First-principles data

Calculations on the gas-phase reaction TaCpCl4 → TaCl4 + Cp with a collision-limit estimate on r²SCAN-D4//PBE0-D3(BJ) (remark: not checked against measurements) yield an upper limit of log10 k∞ (k∞ in s⁻¹) at 200 °C of -6.8, an upper limit of log10 k∞ (k∞ in s⁻¹) at 300 °C of -1.9 and an upper limit of log10 k∞ (k∞ in s⁻¹) at 400 °C of 1.5.
Calculations on the gas-phase reaction [BiF3]2 → 2 BiF3 with a collision-limit estimate on r²SCAN-D4//PBE0-D3(BJ) (remark: not checked against measurements) yield an upper limit of log10 k∞ (k∞ in s⁻¹) at 200 °C of 9.0, an upper limit of log10 k∞ (k∞ in s⁻¹) at 300 °C of 10.5 and an upper limit of log10 k∞ (k∞ in s⁻¹) at 400 °C of 11.6.
Calculations on the gas-phase reaction InMe2Br → InMeBr + Me with a collision-limit estimate on ωB97M-V//PBE0-D3(BJ) (remark: not checked against measurements) yield an upper limit of log10 k∞ (k∞ in s⁻¹) at 200 °C of -10.8, an upper limit of log10 k∞ (k∞ in s⁻¹) at 300 °C of -5.7 and an upper limit of log10 k∞ (k∞ in s⁻¹) at 400 °C of -2.2.
Calculations on the gas-phase reaction FeCpCl(CO)2 → FeCl(CO)2 + Cp with a collision-limit estimate on ωB97M-V//PBE0-D3(BJ) (remark: not checked against measurements; unsure, as CCSD(T) disagrees; a ground state's spin is unsure) yield an upper limit of log10 k∞ (k∞ in s⁻¹) at 200 °C of -6.6, an upper limit of log10 k∞ (k∞ in s⁻¹) at 300 °C of -1.6 and an upper limit of log10 k∞ (k∞ in s⁻¹) at 400 °C of 1.9.
Calculations on the gas-phase reaction MgCp(tBu) → MgCp + tBu with a collision-limit estimate on CCSD(T)//PBE0-D3(BJ) (remark: not checked against measurements) yield an upper limit of log10 k∞ (k∞ in s⁻¹) at 200 °C of -4.8, an upper limit of log10 k∞ (k∞ in s⁻¹) at 300 °C of -0.7 and an upper limit of log10 k∞ (k∞ in s⁻¹) at 400 °C of 2.2.
With a collision-limit estimate on PBE0-D3(BJ), we obtain for the gas-phase reaction LaCp3(py) → LaCp3 + pyridine (py: pyridine) (remark: not checked against measurements) an upper limit of log10 k∞ (k∞ in s⁻¹) at 200 °C of 9.8, an upper limit of log10 k∞ (k∞ in s⁻¹) at 300 °C of 11.3 and an upper limit of log10 k∞ (k∞ in s⁻¹) at 400 °C of 12.4.
With a collision-limit estimate on r²SCAN-D4//PBE0-D3(BJ), we obtain for the gas-phase reaction AlH2(CF3) → AlH(CF3) + H (remark: not checked against measurements) an upper limit of log10 k∞ (k∞ in s⁻¹) at 200 °C of -20.7, an upper limit of log10 k∞ (k∞ in s⁻¹) at 300 °C of -14.2 and an upper limit of log10 k∞ (k∞ in s⁻¹) at 400 °C of -9.6.
With a collision-limit estimate on ωB97M(2)//PBE0-D3(BJ), we obtain for the gas-phase reaction PCl2(NiPr2) → PCl2 + NiPr2 (remark: not checked against measurements) an upper limit of log10 k∞ (k∞ in s⁻¹) at 200 °C of -13.8, an upper limit of log10 k∞ (k∞ in s⁻¹) at 300 °C of -7.8 and an upper limit of log10 k∞ (k∞ in s⁻¹) at 400 °C of -3.7.
With a collision-limit estimate on PBE0-D3(BJ), we obtain for the gas-phase reaction Fe(dmbd)(CO)3 → Fe(CO)3 + dmbd (dmbd: 2,3-dimethylbutadiene) (remark: not checked against measurements) an upper limit of log10 k∞ (k∞ in s⁻¹) at 200 °C of -4.4, an upper limit of log10 k∞ (k∞ in s⁻¹) at 300 °C of 0.0 and an upper limit of log10 k∞ (k∞ in s⁻¹) at 400 °C of 3.2.
Calculations on the gas-phase reaction BMe3 → BMe2 + Me with a collision-limit estimate on PBE0-D3(BJ) (remark: not checked against measurements) yield an upper limit of log10 k∞ (k∞ in s⁻¹) at 200 °C of -27.6, an upper limit of log10 k∞ (k∞ in s⁻¹) at 300 °C of -19.5 and an upper limit of log10 k∞ (k∞ in s⁻¹) at 400 °C of -13.7.
Calculations on the gas-phase reaction [AlCl2(OAc)]2 → 2 AlCl2(OAc) with a collision-limit estimate on r²SCAN-D4//PBE0-D3(BJ) (remark: not checked against measurements) yield an upper limit of log10 k∞ (k∞ in s⁻¹) at 200 °C of 3.2, an upper limit of log10 k∞ (k∞ in s⁻¹) at 300 °C of 6.1 and an upper limit of log10 k∞ (k∞ in s⁻¹) at 400 °C of 8.2.
With a collision-limit estimate on ωB97M-V//PBE0-D3(BJ), we obtain for the gas-phase reaction MoCl3(OiPr)2 → MoCl2(OiPr)2 + Cl (remark: not checked against measurements) an upper limit of log10 k∞ (k∞ in s⁻¹) at 200 °C of -11.4, an upper limit of log10 k∞ (k∞ in s⁻¹) at 300 °C of -6.4 and an upper limit of log10 k∞ (k∞ in s⁻¹) at 400 °C of -2.9.
Calculations on the gas-phase reaction W(iBu)Cl5 → WCl5 + iBu with a collision-limit estimate on PBE0-D3(BJ) (remark: not checked against measurements; spin-orbit coupling is treated only roughly) yield an upper limit of log10 k∞ (k∞ in s⁻¹) at 200 °C of 10.7 and an upper limit of log10 k∞ (k∞ in s⁻¹) at 300 °C of 12.4.
Calculations on the gas-phase reaction Zr(OMe)4(thf) → Zr(OMe)4 + THF (thf: tetrahydrofuran) with a collision-limit estimate on ωB97M(2)//PBE0-D3(BJ) (remark: not checked against measurements) yield an upper limit of log10 k∞ (k∞ in s⁻¹) at 200 °C of 12.5.
With a collision-limit estimate on CCSD(T)//PBE0-D3(BJ), we obtain for the gas-phase reaction InH2(SMe) → InH2 + SMe (remark: not checked against measurements) an upper limit of log10 k∞ (k∞ in s⁻¹) at 200 °C of -16.0, an upper limit of log10 k∞ (k∞ in s⁻¹) at 300 °C of -10.2 and an upper limit of log10 k∞ (k∞ in s⁻¹) at 400 °C of -6.1.
Calculations on the gas-phase reaction [Bi(OMe)3]2 → 2 Bi(OMe)3 with a collision-limit estimate on CCSD(T)//PBE0-D3(BJ) (remark: not checked against measurements) yield an upper limit of log10 k∞ (k∞ in s⁻¹) at 200 °C of 9.9, an upper limit of log10 k∞ (k∞ in s⁻¹) at 300 °C of 11.6 and an upper limit of log10 k∞ (k∞ in s⁻¹) at 400 °C of 12.8.